InSbSSe2 in P3m1 (-1% uniaxial strain along [11-20]) was studied in M05-2X, where its computed Eg equals 2.84 eV.

Within rVV10, TiSn2NbSe8 in P3m1 is found to have a DOS within ~0.4 eV of EF of 0.388 states/eV per atom.

Within DFT-r2SCAN, Fe2In3 in P-3m1 (+1% biaxial strain in the (0001) plane) is found to have a DOS within ~0.2 eV of EF of 0.339 states/eV per atom, a spin polarization around the Fermi energy of -34.30 %, a maximum atom-resolved spin moment of 2.748 μB, a strain energy of 2.195 meV per atom and an average in-plane stress (σxx + σyy)/2 (tensile > 0) of 1.781 GPa.

AgAu4PdSn2 in Pm (Pm order with 67% unlike pairs) was studied in DFT-PBEsol, where its volume per atom equals 18.1 Å^3/atom.

GaBr2 in Cm was studied in DFT (LDA), where its volume per atom equals 29.5 Å^3/atom.

Kr in Fm-3m (at 1 GPa) was studied in PET-OMat-S+D3(BJ) (machine-learned potential), where its volume per atom equals 41.8 Å^3/atom.

La2FeIr4Si3 in P-4m2 was studied in optB86b-vdW (remark: not the ground state), where its DOS within ~0.2 eV of EF equals 0.528 states/eV per atom, its spin polarization around the Fermi energy equals -1.91 % and its maximum atom-resolved spin moment equals 2.288 μB.

UCo2Ge2 in I4/mmm was studied in DFT-PBEsol, where its wavenumber of the lowest-lying optical phonon at the Brillouin zone centre (negative if imaginary) equals 99.73 cm^-1.

Bi3Se4 in R-3m (-3% biaxial strain in the (0001) plane, other dimensions held) was studied in rev-vdW-DF2, where its DOS within ~0.2 eV of EF equals 0.496 states/eV per atom, its strain energy equals 18.62 meV per atom and its average in-plane stress (σxx + σyy)/2 (tensile > 0) equals -3.496 GPa.

Zr2Ru3NiSi2Ge in Amm2 was studied in DFT-HSE06, where its DOS within ~0.2 eV of EF equals 0.429 states/eV per atom.

Within DFT-HSE06, Zr3GeO8 in I-42m (at 3 GPa) is found to have a ΔV/V0 of -1.320 %.

Within DFT-PBEsol, Co2AlSn in I4/mmm is found to have a DOS within ~0.4 eV of EF of 0.514 states/eV per atom, a spin polarization around the Fermi energy of 0.13 %, a maximum atom-resolved spin moment of 0.650 μB and an E_rel (reference: P4/mmm ordering, 67% unlike pairs) of -11.81 meV per atom.

Within SevenNet-0 (machine-learned potential), Sc3Co4Cu in R-3m is found to have a single-crystal elastic constant C44 of 40.76 GPa, a ν_VRH of 0.383, a longitudinal sound velocity vl (polycrystalline) of 5.972 km/s, an isotropic aggregate VS of 2.602 km/s and a Debye temperature ΘD from the average sound velocity of 361.6 K.

Within DFT-r2SCAN, NbPt in P2/m is found to have a ΔHf of -0.72 eV atom⁻¹.

Within r²SCANh, Ag2SiO3 in P212121 (+1.6% uniaxial strain along [010], other dimensions held) is found to have a computed minimum direct energy gap of 1.803 eV.

Within LMBJ, BeTe in P-3m1 (remark: doubtful) is found to have an electron effective mass of 0.39 m₀.

TiZn2Al5 in C2/m (-1% biaxial strain in the (010) plane) was studied in optPBE-vdW, where its DOS within ~0.2 eV of EF equals 0.336 states/eV per atom.

CdZn3Se2Te2 in R3m was studied in DFT-HSE06, where its volume per atom equals 27.5 Å^3/atom.

CaTiPt6 in P4/mmm was studied in TM (remark: doubtful: it includes the strain energy of another functional's geometry), where its ΔHf equals -0.70 eV atom⁻¹.

C22H14N2 in P21/c (at 4 GPa) was studied in DFT (LDA), where its direction-averaged hole mass mh (harmonic mean) equals 1.651 m₀.

Within MACE-MPA-0+D3(BJ) (machine-learned potential), MgZn4Se4Te in R3m is found to have a wavenumber of the lowest-lying optical phonon at the Brillouin zone centre (negative if imaginary) of 22.91 cm^-1.

Within OFR2, Ni3In2Bi in P63/mmc (remark: doubtful: it includes the strain energy of another functional's geometry) is found to have an energy difference ΔE with respect to the P-6m2 ordered configuration of 7.674 meV per atom.

Within DFT-PBEsol, ZnRhSi2 in P4/nmm is found to have a ΔHf of -0.36 eV atom⁻¹.

Within DFT-HSE06, Pb2Zn2SeTe3 in P-4m2 is found to have a ΔHf of -0.41 eV atom⁻¹.

Ca2NiO4 in Fd-3m (on the lattice of Sr2NiO4) was studied in DFT-PBEsol, where its magnetic moment per atom equals 0.57 μ_B/atom.

MgZn2S3 in C222 was studied in DFT-PBEsol, where its energy difference ΔE with respect to the I-4m2 ordered configuration equals 0.907 meV per atom.

Cs2SO3 in P-3m1 was studied in DFT-HSE06, where its computed Eg equals 5.70 eV.

Within PET-OMat-S (machine-learned potential), Cd2HgSnTe4 in P1 is found to have a bulk modulus of 21 GPa.

Within OFR2, NbMo3SSe7 in P3m1 (+1.6% biaxial strain in the (0001) plane) is found to have a DOS within ~0.4 eV of EF of 0.231 states/eV per atom.

LaGaAsBi in C2221 was studied in DFT-PBEsol (remark: doubtful), where its DOS within ~0.2 eV of EF equals 0.050 states/eV per atom.

Pb4SSe2Te in R-3m (R3m order with 40% unlike pairs) was studied in DFT (LDA) (remark: doubtful: it includes the strain energy of another functional's geometry), where its E_rel (reference: R3m ordering, 20% unlike pairs) equals 0.290 meV per atom.

Pb2SnSiAs4 in I-42m was studied in PET-MAD-S 1.6 (machine-learned potential) (remark: without LO-TO splitting), where its top zone-centre optical mode equals 364 cm^-1.